formula & space group & system & method & remark & result \\
\hline
clean NiSi(010) (Pnma setting, b the shortest axis) & - & N atom (bonded to 2 C and Sn, and to Ni of the surface; one of 2 alike) of intact adsorbed Sn(NMe2)4, adsorbed at an areal density of 0.44/nm² & PBEsol ΔSCF on r2SCAN+rVV10 geometries & its lab check passed, but had no case like this; the thin slab distorts; the surface is metastable, as it has a lower form; at best metastable, as a reacted form is lower & N 1s binding energy (referenced to the Fermi level, calibrated to one measured line) 397.53 eV \\
gaseous RuF3 & - & name: ruthenium trifluoride & binary-encounter-Bethe (BEB) theory on G0W0 levels//ωB97X-D3(BJ) & not checked against measurements & total ionization cross section at an incident electron energy of 12 eV 0.0382 Å²; total ionization cross section at an incident electron energy of 15 eV 0.409 Å²; total ionization cross section at an incident electron energy of 20 eV 1.97 Å²; total ionization cross section at an incident electron energy of 30 eV 4.59 Å²; total ionization cross section at an incident electron energy of 50 eV 7.18 Å²; total ionization cross section at an incident electron energy of 70 eV 8.23 Å² \\
ZrO$_{2}$ & P4$_{2}$/nmc, No. 137 & brittle cleavage parallel to the (001) crystallographic plane, tetragonal structure, split between layers separated by 0.56 Å, exposing O on each face & PBEsol on rescaled r2SCAN geometries & not checked against measurements & relaxed work of separation W$_{sep}$ in the 1×1 surface cell (both surfaces combined) 2.69 J/m^2; unrelaxed cleavage energy (total for both faces) 2.91 J/m^2; maximum traction under rigid separation (estimated at the r2SCAN peak-traction opening) 24.1 GPa \\
Mg substituting for Ir at the Σ5 (310)[001] symmetric tilt grain boundary in IrAl with the CsCl structure & - & optimal segregation site, A = 0.85 nm² per solute atom & r²SCAN & - & solute-to-nearest-Ir distance for the Mg solute 2.46 angstrom; solute-to-nearest-Al distance for the Mg solute 2.69 angstrom; Bader charge of the magnesium solute 1.59 e; Voronoi volume V$_{V}$ of solute Mg 16.0 Å^3 \\
baddeleyite-type HfO$_{2}$ & - & Ca$_\text{Hf}$-Cu$_\text{i}$ pair, charge +1, atom: O with 1 Cu at 1.82 Å, 2 Hf at 2.11 to 2.19 Å and 1 Ca at 2.32 Å, 1.8 Å from the defect & PBEsol ΔSCF on r2SCAN geometries & such values missed their lab check; less sure, as charge may have moved towards the hole & O 1s core-level shift relative to the same site in the perfect crystal 0.62 eV; O 1s core-level binding energy shift relative to the average over O sites in the perfect crystal 0.38 eV \\
TaP & I4$_{1}$md, No. 109 & free-standing wire, 2.05 nm across and running along [100],, Ta$_{35}$P$_{35}$ per period, 70 atoms in total & RPBE on rescaled r2SCAN geometries & partly reconstructed from the ideal cut & electronic density of states at the Fermi energy, N(E$_{F}$) 0.455 states/(eV atom) \\
H loss from Ta(NH$_{2}$)I$_{3}$* to give Ta(NH)I$_{3}$* and H* on the N-terminated (10$\bar{1}$1) facet of epsilon-TaN & - & - & harmonic transition-state theory on RPBE//rev-vdW-DF2 & a pose with a barely broken bond is lower; the barrier may be far too high, as the path may not begin at the reactant's lowest pose; no saddle was found on the path; further bonds break past the saddle & common logarithm of the rate constant of the back reaction in s⁻¹ per site, at 300 °C and unit coverages 3.6 \\
second transition state in the aqueous cleavage of the Si-O bond of Si(OH)3-OC(O)CH3 (a cluster model of deposited SiO2) by water (helped by H3PO4) & - & 3 further explicit waters, etchant at 1 mol/L, associative path; at this point: H transfer & B3LYP-D4/C-PCM & - & r(Si–O_leaving) 1.876 angstrom; imag. freq. (abs. value) 589 cm^-1 \\
amorphous phase of InGaZnO$_{4}$ (270 K/ps quench) & - & nearest metal to an H on metal at an O vacancy holding one H (charge -1; with two electrons trapped on metals) & LAK ΔSCF on r2SCAN geometries & not checked against measurements; a learned potential made the glass; without the cell's charged background, about 0.2 eV higher per unit of positive charge; most sites may ionize in a larger cell; most sites include a lasting rearrangement of the glass; most sites are probably less stable than at charge +1 & average Zn 2p binding energy shift for 9 sites occupied by Zn, with respect to the Zn average in the defect-free film 0.23 eV; minimum Zn 2p core-level binding-energy shift over 9 Zn sites (relative to the Zn mean in the defect-free film) 0.00 eV; Zn 2p chemical shift with respect to the average Zn 2p binding energy in the defect-free film, highest of 9 sites where that atom is zinc 0.67 eV \\
amorphous In-Ga oxide (In:Ga = 2:1) & - & In atom (bonded to 5 O; to 6 O without the defect; 2.72 Å from the defect) at two interstitial H from a split H2 (charge 0; as one H on metal and a hydroxyl; the metals nearest to either H are In at 1.8 Å, Ga at 2.6 Å, In at 2.7 Å, In at 2.7 Å and In at 2.8 Å) & LAK on r2SCAN geometries & such values missed their lab check, which had only other elements; a learned potential made the glass & ¹¹⁵In quadrupolar coupling constant C_Q -320 MHz \\
ordered Mg$_{0.25}$Zn$_{0.75}$Se & P$\bar{4}$3m, No. 215 & Au$_\text{Mg}$, ordered phase of the alloy & r²SCAN & - & Q$_{Bader}$(Au), q = -1 -0.01 e \\
PtAl$_{2}$ & Fm$\bar{3}$m, No. 225 & B at a vacancy trap on the Pt sublattice, B–Al coordination number 8, E$_{f}$(V_Pt) included, reference states: rhombohedral α-B and elemental Pt & RPBE on rescaled r2SCAN geometries & not checked against measurements & heat of solution without zero-point correction 2.62 eV \\